| Compound | Case | Functional | Remark | Result |
|---|---|---|---|---|
| amorphous In-Ga-Zn-O (In:Ga:Zn = 1:1:4) | O atom (bonded to 1 In, 1 Ga and 2 Zn; 3.47 Å from the defect) at an O vacancy with one H 4.2 Å away (charge -1; as H on metal; the missing O was bonded to 4 Zn; the metals nearest to the vacant site are Zn at 1.5 Å, Zn at 1.7 Å, In at 2.1 Å, Zn at 2.7 Å and Zn at 3.3 Å) | LAK on r2SCAN geometries | such values missed their lab check; a learned potential made the glass; it may ionize in a larger cell; metals trap two of the electrons, and in HSE06 such forms are almost never as stable as charge +1 | NQCC C_Q for ¹⁷O 2.43 MHz |
| amorphous In-Ga-Zn-O (In:Ga:Zn = 1:4:1) | O atom (bonded to 1 In and 2 Ga at 1.84 to 2.09 Å), non-defective cell, melt-quench realization 4 | DFT-r2SCAN | such values missed their lab check; a learned potential made the glass | NQCC C_Q for ¹⁷O 5.30 MHz; EFG asymmetry parameter η 0.64 |
| amorphous In-Ga-Zn-O (In:Ga:Zn = 3:1:1) | O atom (bonded to 2 In, 1 Ga and 1 Zn; 2.62 Å from the defect) at an O vacancy (charge +2; the missing O was bonded to 2 In and 2 Zn; nearest metals Zn at 2.2 Å, In at 2.5 Å, Zn at 2.6 Å, In at 2.7 Å and Zn at 3.6 Å) | HSE06 on r2SCAN geometries | such values missed their lab check; a learned potential made the glass | NQCC C_Q for ¹⁷O 4.15 MHz |
| amorphous In-Zn oxide (In:Zn = 2:1) | O atom (bonded to 4 In; 3.21 Å from the defect) at interstitial H (charge +1; as a hydroxyl; nearest metals Zn at 2.5 Å, In at 2.6 Å, In at 2.7 Å, In at 3.1 Å and Zn at 3.1 Å) | HSE06 on r2SCAN geometries | such values missed their lab check; a learned potential made the glass; includes a lasting rearrangement of the glass | NQCC C_Q for ¹⁷O 2.22 MHz |
| amorphous In-Ga oxide (In:Ga = 3:1) | O atom (neighbours Ga at 1.86 Å (which has 4 O), In at 2.05 Å (4 O), In at 2.37 Å (6 O); 2.42 Å from the defect) at an O vacancy (charge 0; the missing O was bonded to 2 In and 1 Ga; nearest metals In at 1.6 Å, Ga at 1.6 Å, In at 2.3 Å, In at 3.2 Å and Ga at 3.5 Å) | LAK on r2SCAN geometries | such values missed their lab check; a learned potential made the glass | NQCC C_Q for ¹⁷O 4.91 MHz; EFG asymmetry parameter η 0.32 |
| amorphous In-Ga-Zn-O (In:Ga:Zn = 1:2:1) | O atom (bonded to 2 Ga and 1 Zn; 3.97 Å from the defect) at interstitial H (charge -1; as a hydroxyl; nearest metals Ga at 2.4 Å, Ga at 2.5 Å, In at 3.1 Å, Ga at 3.3 Å and Ga at 3.3 Å) | HSE06 on r2SCAN geometries | such values missed their lab check; a learned potential made the glass; metals trap two of the electrons, and in HSE06 such forms are almost never as stable as charge +1; includes a lasting rearrangement of the glass | NQCC C_Q for ¹⁷O 5.22 MHz |
| amorphous In-Ga-Zn-O (In:Ga:Zn = 3:2:1) | O atom (bonded to 3 Ga at 1.87 to 1.90 Å), non-defective cell, melt-quench realization 7 | HSE06 on r2SCAN geometries | such values missed their lab check; a learned potential made the glass | NQCC C_Q for ¹⁷O 4.81 MHz |
| amorphous In-Ga-Zn-O (In:Ga:Zn = 2:1:2) | O atom (bonded to 1 In and 2 Ga; 2.64 Å from the defect) at an O vacancy (charge +2; the missing O was bonded to 2 In, 1 Ga and 1 Zn; nearest metals Ga at 1.6 Å, Zn at 1.9 Å, In at 2.5 Å, In at 2.7 Å and In at 3.3 Å) | DFT-r2SCAN | such values missed their lab check; a learned potential made the glass; includes a lasting rearrangement of the glass | NQCC C_Q for ¹⁷O 6.66 MHz; EFG asymmetry parameter η 0.31 |
| amorphous In-Ga-Zn-O (In:Ga:Zn = 4:2:3) | O atom (bonded to 4 In; 3.73 Å from the defect) at an O vacancy holding one H (charge -1; as H on metal; the missing O was bonded to 1 In, 1 Ga and 2 Zn; nearest metals Zn at 1.6 Å, Ga at 1.7 Å, Zn at 2.0 Å, In at 2.6 Å and Zn at 3.2 Å) | DFT-r2SCAN | such values missed their lab check; a learned potential made the glass; it may ionize in a larger cell; metals trap two of the electrons, and in HSE06 such forms are almost never as stable as charge +1 | NQCC C_Q for ¹⁷O 2.29 MHz; EFG asymmetry parameter η 0.57 |
| amorphous indium-gallium oxide (1:5 In:Ga) | O atom (bonded to 1 In and 2 Ga; 2.84 Å from the defect) at an O vacancy holding two H (charge 0; as two H on metals; the missing O was bonded to 1 In and 2 Ga; nearest metals Ga at 2.0 Å, In at 2.0 Å, Ga at 2.4 Å, Ga at 3.0 Å and Ga at 3.2 Å) | HSE06 on r2SCAN geometries | such values missed their lab check; a learned potential made the glass; the sign means little, as η is near 1 | NQCC C_Q for ¹⁷O 4.41 MHz |
| amorphous In-Ga-Zn-O (In:Ga:Zn = 2:1:1) | O atom (of a hydroxyl; neighbours Zn at 2.04 Å (which has 4 O), In at 2.19 Å (5 O), In at 2.48 Å (6 O); H at 0.981 Å; 0.98 Å from the defect) at interstitial H (charge -1; as a hydroxyl; nearest metals Zn at 2.6 Å, In at 2.7 Å, In at 3.0 Å, In at 3.1 Å and In at 3.1 Å) | HSE06 on r2SCAN geometries | such values missed their lab check; a learned potential made the glass; metals trap two of the electrons, and in HSE06 such forms are almost never as stable as charge +1; includes a lasting rearrangement of the glass | NQCC C_Q for ¹⁷O -5.44 MHz; EFG asymmetry parameter η 0.37 |
| amorphous In-Ga-Zn oxide (In:Ga:Zn = 2:1:3) | O atom (bonded to 3 In and 1 Zn; 3.43 Å from the defect) at an O vacancy (charge +2; the missing O was bonded to 1 Ga and 2 Zn; nearest metals Zn at 2.0 Å, Ga at 2.4 Å, Zn at 2.7 Å, Zn at 2.8 Å and Ga at 3.3 Å) | DFT-r2SCAN | such values missed their lab check; a learned potential made the glass; includes a lasting rearrangement of the glass | NQCC C_Q for ¹⁷O 4.32 MHz; EFG asymmetry parameter η 0.11 |
| amorphous indium-gallium oxide (1:2 In:Ga) | O atom (bonded to 2 In and 1 Ga; 3.61 Å from the defect) at interstitial H (charge -1; as H on metal; nearest metals Ga at 1.6 Å, Ga at 1.8 Å, Ga at 2.9 Å, Ga at 3.1 Å and In at 3.2 Å) | HSE06 on r2SCAN geometries | such values missed their lab check; a learned potential made the glass; usually not the lowest form at this charge; includes a lasting rearrangement of the glass | NQCC C_Q for ¹⁷O 5.52 MHz |
| amorphous gallium-zinc oxide (1:1 Ga:Zn) | O atom (bonded to 2 Ga and 1 Zn; 2.01 Å from the defect) at an O vacancy (charge +2; the missing O was bonded to 1 Ga and 2 Zn; nearest metals Zn at 2.5 Å, Zn at 2.5 Å, Ga at 2.8 Å, Ga at 3.1 Å and Ga at 3.4 Å) | LAK on r2SCAN geometries | such values missed their lab check; a learned potential made the glass; includes a lasting rearrangement of the glass | NQCC C_Q for ¹⁷O 4.31 MHz |
| amorphous gallium-zinc oxide (1:2 Ga:Zn) | O atom (bonded to 4 Zn; 3.18 Å from the defect) at an O vacancy holding one H (charge +1; as H on metal; the missing O was bonded to 1 Ga and 2 Zn; nearest metals Ga at 1.8 Å, Zn at 1.9 Å, Zn at 2.6 Å, Zn at 3.4 Å and Ga at 3.4 Å) | DFT-r2SCAN | such values missed their lab check; a learned potential made the glass | NQCC C_Q for ¹⁷O 2.31 MHz; EFG asymmetry parameter η 0.58 |
| amorphous Ga-Zn oxide (Ga:Zn = 5:1) | O atom (bonded to 2 Ga and 1 Zn; 3.70 Å from the defect) at an O vacancy with one H 3.9 Å away (charge -1; as H on metal; the missing O was bonded to 2 Ga and 2 Zn; the metals nearest to the vacant site are Ga at 1.4 Å, Ga at 1.7 Å, Ga at 2.1 Å, Ga at 3.0 Å and Ga at 3.6 Å) | LAK on r2SCAN geometries | such values missed their lab check; a learned potential made the glass; metals trap two of the electrons | NQCC C_Q for ¹⁷O 5.41 MHz |
| amorphous indium-gallium oxide (2:1 In:Ga) | O atom (bonded to 3 In and 1 Ga; 3.70 Å from the defect) at an O vacancy holding two H (charge +2; as one H on metal and a hydroxyl; the missing O was bonded to 1 In and 2 Ga; nearest metals Ga at 2.0 Å, Ga at 2.1 Å, In at 2.4 Å, In at 3.0 Å and Ga at 3.7 Å) | HSE06 on r2SCAN geometries | such values missed their lab check; a learned potential made the glass | NQCC C_Q for ¹⁷O 1.96 MHz |
| low-density amorphous InGaZnO4 (5.24 g/cm³) | O atom (bonded to 1 In, 1 Ga and 1 Zn; 3.48 Å from the defect) at an O vacancy holding one H (charge -1; as H on metal; the missing O was bonded to 1 In, 1 Ga and 1 Zn; nearest metals Ga at 1.5 Å, Zn at 1.7 Å, In at 2.3 Å, Zn at 3.0 Å and Zn at 3.3 Å) | LAK on r2SCAN geometries | such values missed their lab check; a learned potential made the glass; it may ionize in a larger cell; metals trap two of the electrons, and in HSE06 such forms are almost never as stable as charge +1 | NQCC C_Q for ¹⁷O 4.31 MHz |
| amorphous Ga2O3 | O atom (bonded to 3 Ga at 1.82 to 1.93 Å) (the 2nd highest in coupling of 3 such), defect-free, quenched sample 5 | HSE06 on r2SCAN geometries | such values missed their lab check; a learned potential made the glass | NQCC C_Q for ¹⁷O 5.54 MHz |
| amorphous In-Ga oxide (In:Ga = 1:1) | O atom (bonded to 2 In and 1 Ga; 3.40 Å from the defect) at interstitial H (charge -1; as H on metal; nearest metals In at 1.8 Å, In at 2.2 Å, In at 2.5 Å, Ga at 3.0 Å and Ga at 3.2 Å) | HSE06 on r2SCAN geometries | such values missed their lab check; a learned potential made the glass; usually not the lowest form at this charge | NQCC C_Q for ¹⁷O 5.47 MHz |
| amorphous indium-zinc oxide (1:1 In:Zn) | O atom (bonded to 2 In and 2 Zn; 3.49 Å from the defect) at an O vacancy holding two H (charge +2; as one H on metal and a hydroxyl; the missing O was bonded to 2 In and 2 Zn; nearest metals Zn at 1.9 Å, In at 2.1 Å, Zn at 2.6 Å, In at 3.0 Å and In at 3.6 Å) | HSE06 on r2SCAN geometries | such values missed their lab check; a learned potential made the glass | NQCC C_Q for ¹⁷O 3.17 MHz |
| amorphous In-Ga-Zn-O (In:Ga:Zn = 2:3:1) | O atom (bonded to 1 In and 2 Ga; 3.88 Å from the defect) at an O vacancy holding one H (charge -1; as H on metal; the missing O was bonded to 2 In, 1 Ga and 1 Zn; nearest metals In at 1.7 Å, Zn at 2.2 Å, Ga at 2.3 Å, In at 3.1 Å and Ga at 3.4 Å) | LAK on r2SCAN geometries | such values missed their lab check; a learned potential made the glass; it may ionize in a larger cell; metals trap two of the electrons, and in HSE06 such forms are almost never as stable as charge +1 | NQCC C_Q for ¹⁷O 4.41 MHz |
| amorphous In-Ga-Zn-O (In:Ga:Zn = 5:1:6) | O atom (bonded to 3 In; 2.62 Å from the defect) at interstitial H (charge -1; as H on metal; nearest metals Zn at 1.6 Å, In at 2.6 Å, Zn at 2.7 Å, Ga at 3.1 Å and Zn at 3.1 Å) | LAK on r2SCAN geometries | such values missed their lab check; a learned potential made the glass; usually not the lowest form at this charge; includes a lasting rearrangement of the glass | NQCC C_Q for ¹⁷O 4.73 MHz |
| amorphous In-Zn oxide (In:Zn = 5:1) | O atom (bonded to 2 In and 1 Zn; 2.96 Å from the defect) at interstitial H (charge +1; as a hydroxyl; nearest metals In at 2.5 Å, In at 2.6 Å, In at 2.7 Å, In at 2.8 Å and Zn at 2.9 Å) | LAK on r2SCAN geometries | such values missed their lab check; a learned potential made the glass | NQCC C_Q for ¹⁷O -3.47 MHz |
| amorphous In-Ga-Zn-O (In:Ga:Zn = 10:1:1) | O atom (bonded to 4 In at 2.07 to 2.24 Å), non-defective cell, melt-quench realization 7 | DFT-r2SCAN | such values missed their lab check; a learned potential made the glass | NQCC C_Q for ¹⁷O 2.20 MHz; EFG asymmetry parameter η 0.63 |
| amorphous In-Ga-Zn-O (In:Ga:Zn = 1:3:2) | O atom (bonded to 1 Ga and 3 Zn; to 1 In, 1 Ga and 2 Zn without the defect; 3.68 Å from the defect) at interstitial H (charge -1; as a hydroxyl; nearest metals Zn at 2.7 Å, Ga at 2.7 Å, Ga at 2.9 Å, In at 2.9 Å and Ga at 3.2 Å) | HSE06 on r2SCAN geometries | such values missed their lab check; a learned potential made the glass; metals trap two of the electrons, and in HSE06 such forms are almost never as stable as charge +1 | NQCC C_Q for ¹⁷O -4.31 MHz |
| amorphous indium-zinc oxide (1:3 In:Zn) | O atom (bonded to 2 In and 2 Zn; 2.19 Å from the defect) at an O vacancy (charge +2; the missing O was bonded to 1 In and 4 Zn; nearest metals Zn at 2.0 Å, Zn at 2.1 Å, Zn at 2.3 Å, In at 2.4 Å and Zn at 3.0 Å) | HSE06 on r2SCAN geometries | such values missed their lab check; a learned potential made the glass; includes a lasting rearrangement of the glass | NQCC C_Q for ¹⁷O 1.52 MHz |
| amorphous gallium-zinc oxide (2:1 Ga:Zn) | O atom (bonded to 2 Ga and 1 Zn; 3.92 Å from the defect) at interstitial H (charge -1; as a hydroxyl; nearest metals Ga at 2.5 Å, Zn at 2.5 Å, Zn at 2.5 Å, Ga at 3.0 Å and Ga at 3.0 Å) | LAK on r2SCAN geometries | such values missed their lab check; a learned potential made the glass; metals trap two of the electrons; includes a lasting rearrangement of the glass | NQCC C_Q for ¹⁷O 4.93 MHz |